Calculated properties

Within PBEsol, TiAl3O6 [R3, rhombohedral] (biaxially strained by +0.75% in the (0001) plane) is found to have a strain normal to the (0001) plane of -0.524 %.